Computed values

When an O atom (bonded to 2 In and 1 Zn; 2.99 Å from the defect) at an O vacancy holding one H (charge -1; as H on metal; the missing O was bonded to 1 In, 1 Ga and 2 Zn; nearest metals In at 1.4 Å, In at 2.1 Å, In at 2.1 Å, Zn at 3.0 Å and Ga at 3.4 Å) in amorphous In-Ga-Zn oxide (In:Ga:Zn = 4:2:3) is calculated with r2SCAN (remark: such values missed their lab check; a learned potential made the glass; metals trap two of the electrons, and in HSE06 such forms are almost never as stable as charge +1), the nuclear quadrupole coupling constant C_Q of ¹⁷O is 6.26 MHz and the quadrupolar asymmetry parameter ηQ is 0.34.

When the reaction MoO2Br2* + Si* → MoO2Br* + SiBr* on Mo(110) is calculated with RPBE//rev-vdW-DF2 (remark: a lower path, on which other bonds change too, may exist), the energy barrier measured from the isolated adsorbed reactants is 0.87 eV.

We ran r2SCAN on F at the coincidence interface of Ir(111) with Ti-terminated TiN(111) (substituting on the most open Ir site, one solute atom per 1.02 nm², matched at 16:13 surface cells, rotated by 13.9°, TiN strained by 0.8% and 0.8%) (remark: not checked against measurements; an idealized interface, with no sites tried inside the TiN; the solute relaxes over 1 Å off that site) and found that its impurity segregation energy with respect to the substitutional position in bulk Ir (negative = attractive) is -2.70 eV.

When the polar dissociation of an isolated ReO3Br molecule to ReO2Br⁺ and O⁻ by electron impact is calculated with ωB97M-V//ωB97X-D3(BJ) (remark: not checked against measurements), the thermochemical onset at 0 K is 13.98 eV.

When a full inhibitor layer of butanethiol (bound by BuSH → C4H9S* + ½ H2) on bare TiN(100) (1.78 nm² cell, 5.6 molecules per nm²) is calculated with r2SCAN+rVV10 (remark: its electronic state is in doubt), the average sulfur–titanium distance for the bonds that attach the adsorbate to the surface is 2.59 angstrom, the mean Bader charge of the largest adsorbed fragment of a molecule is -0.51 e and the Δμz of the cell relative to the uninhibited surface, with z along the outward normal and positive meaning positive end outward is -0.95 e Å.

We ran r2SCAN on a N dopant on a Si site (N_Si) in hexagonal Ti5Si3 in P6_3/mcm (remark: not checked against measurements) and found that its formation energy above that of the most favorable N site, at the Ti-rich extreme where the formation energy of a native defect falls to zero is 2.17 eV, its formation energy above that of the most favorable N site, at the Si-rich extreme where the formation energy of a native defect falls to zero is 4.79 eV and its formation energy relative to the most stable N site, at the midpoint of the chemical potential range is 3.48 eV.

We ran PBE0-D4//rev-vdW-DF2 on the sublimation 2 Pr(C2H12B2N)3(s) → Pr2B12C12H72N6(g) (C2H12B2N has SMILES [BH3-][N+]([BH3-])(C)C) (crystallizing as chains in P21/c, with Z = 4 for the primitive cell) (remark: the same calculation in rev-vdW-DF2 missed its lab check on differences between like compounds) and found that its E_sub (no ZPE or thermal corrections) is 164.5 kJ mol⁻¹ and its estimated sublimation enthalpy ΔH_sub at 298 K (static ΔE_sub − 2RT) is 159.5 kJ mol⁻¹.

We ran harmonic transition-state theory on RPBE//rev-vdW-DF2 on the surface dissociation step Ir(CH2CHCH2)(CO)3* + * → Ir(CH2CHCH)(CO)3* + H* on Al/Ir-terminated IrAl(110) and found that its log10 of the forward rate constant in s⁻¹ at 200 °C is 5.4, its log10 of the forward rate constant in s⁻¹ at 300 °C is 6.8, its log10 of the forward rate constant in s⁻¹ at 400 °C is 7.8, its log10(k_rev/s⁻¹) at 300 °C, per site at unit coverages is 5.7 and its log10 of the reaction probability per gas-surface collision at 300 °C is 0.0.

When the gas-phase reaction SeH(NEt2) → SeH + NEt2 is calculated with a collision-limit estimate on CCSD(T)//PBE0-D3(BJ) (remark: not checked against measurements), the log10 of the upper limit to the high-pressure-limit rate constant (s⁻¹) at 200 °C is -4.1, the log10 of the upper limit to the high-pressure-limit rate constant (s⁻¹) at 300 °C is -0.2 and the log10 of the upper limit to the high-pressure-limit rate constant (s⁻¹) at 400 °C is 2.5.

We ran scalar-relativistic PBE0 on the V–Cd pair (neutral atoms, isolated) (lowest-energy state found, with respect to the isolated atoms) (remark: not checked against measurements) and found that its pair interaction energy at an interatomic distance of 1.2 Å is 62.18 eV, its pair interaction energy at an interatomic distance of 1.3 Å is 41.89 eV, its pair interaction energy at an interatomic distance of 1.4 Å is 28.23 eV, its pair interaction energy at an interatomic distance of 1.5 Å is 19.15 eV, its pair interaction energy at an interatomic distance of 1.6 Å is 13.07 eV and its pair interaction energy at an interatomic distance of 1.8 Å is 6.107 eV.

We ran rev-vdW-DF2 on atomic F adsorbed on bare TaC(100) (coverage 0.78 per nm²) and found that its shortest interfacial F-Ta bond, adsorbate F to substrate Ta is 1.92 angstrom.

We ran HSE06 on a W–vacancy defect pair (W_In–v_Ga) in monoclinic ZnGaInO4 in P2/m (Ga and Zn ordered in rows, charge +1, spin 1/2, on the In site with 6 O at a mean 2.19 Å, about C1 symmetry, nucleus: O with 2 Zn at 1.96 to 1.97 Å and 1 Ga at 2.15 Å, with the most spin) (remark: not fully relaxed) and found that its isotropic ¹⁷O HFCC is -49.3 MHz, its ¹⁷O anisotropic hfi parameter (A∥ − a)/2 is -129 MHz, its CQ(¹⁷O) is -14.5 MHz, its electric field gradient asymmetry parameter is 0.10, its Voronoi spin population of the atom is 0.884 electrons and its integrated s spin density inside the atomic PAW sphere is 0.013 electrons.

We ran r2SCAN with HSE06 band edges on a Pt dopant on an Al site (Pt_Al) in 2H-AlN and found that its lowest stable defect charge state is -3 e.

We ran r2SCAN+rVV10//rev-vdW-DF2 on the dissociation of Si3H8* into SiH3SiH2SiH2* and H* on the Si-terminated TiSi(210) surface (lattice parameters b < c < a) (remark: not checked against measurements; an adsorbate has partly split) and found that its reaction energy at infinite separation of the adsorbed species is -0.36 eV.

We ran r2SCAN+rVV10 on a 2-atom Cu cluster on Ru(0001), with a full layer of H in fcc hollows (remark: this method missed its lab check; reactions weren't searched for, so a lower one may exist) and found that its energy of the surface-bond-breaking configuration relative to the lowest-energy intact configuration is -0.75 eV.

We ran r2SCAN-D4//ωB97X-D3(BJ) on the gas-phase ion-pair formation e⁻ + GaMe2(O2CH) → GaMe(O2CH)⁺ + CH3⁻ + e⁻ (remark: not checked against measurements) and found that its thermochemical onset at 0 K is 10.01 eV.

We ran PBEsol on r2SCAN+rVV10 geometries on a free-standing (111) film of 5 cation layers cut from monoclinic (P21/c) Hf0.5Zr0.5O2 (Hf and Zr in alternate planes, with 1 H2O taken up on each face per 49 Å² cell) (remark: not checked against measurements) and found that its ΔE vs. bulk m-phase (P21/c) and free H2O at 0 K is 245.3 meV per cation.

We ran transition-state theory with Eckart tunneling on r2SCAN-D4//ωB97X-D3(BJ) on the reaction of MoOCl4 with HCOOH to form MoO(HCOO)Cl3 and HCl in the gas phase (remark: the same calculation in ωB97M-V missed its lab check on rates; overstated, as the saddle lies below the reactants) and found that its log₁₀ of the second-order rate constant (cm³ molecule⁻¹ s⁻¹) in the infinite-pressure limit at 100 °C is -13.1, its log₁₀ of the second-order rate constant (cm³ molecule⁻¹ s⁻¹) in the infinite-pressure limit at 200 °C is -13.2, its log₁₀ of the second-order rate constant (cm³ molecule⁻¹ s⁻¹) in the infinite-pressure limit at 300 °C is -13.2 and its log₁₀ of the second-order rate constant (cm³ molecule⁻¹ s⁻¹) in the infinite-pressure limit at 400 °C is -13.2.

We ran r2SCAN on an O atom (neighbours Zn at 2.05 Å (which has 4 O), Zn at 2.08 Å (4 O), In at 2.17 Å (3 O), In at 2.22 Å (6 O); 3.12 Å from the defect) at an O vacancy (charge +1; the missing O was bonded to 2 In and 1 Ga; nearest metals In at 1.5 Å, Ga at 2.6 Å, In at 2.7 Å, Zn at 3.2 Å and In at 4.7 Å) in In-Ga-Zn oxide (amorphous, 4:1:1 metal atomic ratio) (remark: a learned potential made the glass; this form is never the stable one in HSE06) and found that its local s spin magnetization inside the PAW sphere is 0.005 electrons and its p contribution to the atom's net spin in its projector augmented-wave (PAW) sphere is 0.059 electrons.

We ran HSE06 (relaxed in HSE06) on one H sitting in an O vacancy of amorphous In-Ga oxide having In:Ga = 1:1 (site-averaged, Fermi level at the conduction band minimum (n-type limit), ½O2 and ½H2 references) (remark: a learned potential made the glass; not checked against measurements) and found that its defect formation energy E^f[X^q] for q = +1 is 3.28 eV.

We ran binary-encounter-Bethe (BEB) theory on Hartree-Fock orbitals with an ωB97M-V threshold on gaseous BiF (name: bismuth monofluoride) (remark: not checked against measurements) and found that its total electron-impact ionization cross section at 10 eV is 0.529 Å², its total electron-impact ionization cross section at 12 eV is 1.14 Å², its total electron-impact ionization cross section at 15 eV is 1.86 Å², its total electron-impact ionization cross section at 20 eV is 3.01 Å², its total electron-impact ionization cross section at 30 eV is 4.49 Å² and its total electron-impact ionization cross section at 50 eV is 5.44 Å².

We ran transition-state theory on r2SCAN+rVV10 (no better than guessing on published processes) on the initial uptake of TiCl4 after the inhibitor acetic acid (100 Pa; a layer with a one-molecule gap in each cell wherever it stays) on uncovered TiN(100) compared with amorphous SiO2 having an OH density of 4.1 nm⁻² (partial pressure of the precursor: 10 Pa) (remark: this method missed its lab check on sticking probabilities; first steps on ideal surfaces, not a film's selectivity; one patch of a glass that a learned potential made; the limits are for a further step that takes 1 s or no time; the slab has a lower form; this approach missed its lab check on selectivity; uptake on TiN(100) is rough) and found that its lower limit of log10 of the uptake rate on TiN(100) over that on SiO2 at 250 °C is 1.6 and its upper limit of the base-10 logarithm of the uptake rate on TiN(100) relative to SiO2 at 250 °C is 4.5.

When an Au dopant on an In site (Au_In) in bixbyite In2O3 in Ia-3 (+2 charge state, on the S6 indium site) is calculated with r2SCAN, the on-site IFC of Au (softest axis) is 34.5 eV/Å², the on-site IFC of Au (intermediate axis) is 45.7 eV/Å² and the on-site IFC of Au (stiffest axis) is 45.7 eV/Å².

When the Xe–Tl pair (neutral atoms, isolated) (lowest-lying state found, central collision (b = 0), energy in the centre-of-mass frame) is calculated with scalar-relativistic CCSD(T) (remark: not checked against measurements; lacks spin-orbit coupling, which matters here), the r_min(E = 1 eV) is 2.709 angstrom, the r_min(E = 3 eV) is 2.380 angstrom, the r_min(E = 10 eV) is 2.001 angstrom, the r_min(E = 30 eV) is 1.665 angstrom and the r_min(E = 100 eV) is 1.328 angstrom.

We ran ωB97X-D3(BJ) on gaseous SnBrI3⁻ (doublet, anion of: bromotriiodotin) and found that its distance between the tin and bromine atoms is 2.540 angstrom, its center-to-ligand d_min(Sn–I) is 2.789 angstrom, its largest Sn–I separation between centre and ligand is 2.814 angstrom, its θ(Br–Sn–I) is 101 degrees, its smallest angle subtended at tin by two bonded iodine atoms is 114 degrees and its largest I–Sn–I bond angle is 121 degrees.

We ran PBEsol on wurtzite GaN doped with 16.7% La on the cation sites ((0001) layer biaxially strained by +3%, one Ga40La8N48 quasirandom cell, no configurational averaging) (remark: not checked against measurements) and found that its thickness-extensional coupling factor squared, k_t² is 5.0 %.

We ran PBEsol on a perovskite SrTiO3/CaZrO3 (111) superlattice (1 and 1 cation planes in turn, stress-free, space group Pc, pseudocubic axes a ≤ b ≤ c) (remark: not checked against measurements; omits the quantum motion that keeps real SrTiO3 non-polar) and found that its mean Ti polar displacement ⟨ua⟩ is 0.003 angstrom, its avg. Ti polar shift ∥ b is 0.010 angstrom and its avg. Ti polar shift ∥ c is 0.010 angstrom.

When gaseous Si(OMe)3(OAc)⁻ (doublet, anion of: (acetato)trimethoxysilane) is calculated with ωB97X-D3(BJ) (remark: the ion is at best metastable), the vibrational zero-point energy is 4.898 eV.

We ran B3LYP-D4/C-PCM on the fourth intermediate in the aqueous cleavage of the Si-O bond of SiF3-OGe(OH)3 (a cluster model of SiGe's oxide) by H3PO4 (3 further explicit waters, etchant at 1 mol/L, associative path; at this point: adduct) and found that its silicon–oxygen separation along the bond to the leaving group is 1.998 angstrom.

We ran r2SCAN on PBEsol geometries on the 1/2⟨110⟩ edge dislocation in Ag in Fm-3m (Burgers vector 1/2⟨110⟩, line along ⟨112⟩, glide plane (111), dipole array with cores 25 Å apart) (remark: not checked against measurements) and found that its line energy of the dislocation, sum of core energy and elastic strain energy is 0.405 eV/Å.

We ran ωB97M-V//ωB97X-D3(BJ) on the gas-phase oxidative addition of NH3 to Ru(CO)3 to form RuH(NH2)(CO)3 (remark: this method missed its lab check on activation energies) and found that its ΔH‡(298 K) relative to separated reactants on the singlet surface is -28.5 kJ mol⁻¹.

When the reaction of AlH(CH3)2 with Si2Cl6 to form Al(SiCl3)(CH3)2 and SiHCl3 in the gas phase is calculated with transition-state theory with Eckart tunneling on r2SCAN-D4//ωB97X-D3(BJ) (remark: not checked against measurements; a far lower saddle may exist), the log₁₀ of the second-order rate constant (cm³ molecule⁻¹ s⁻¹) in the infinite-pressure limit at 100 °C is -22.8, the log₁₀ of the second-order rate constant (cm³ molecule⁻¹ s⁻¹) in the infinite-pressure limit at 200 °C is -21.2, the log₁₀ of the second-order rate constant (cm³ molecule⁻¹ s⁻¹) in the infinite-pressure limit at 300 °C is -20.1 and the log₁₀ of the second-order rate constant (cm³ molecule⁻¹ s⁻¹) in the infinite-pressure limit at 400 °C is -19.3.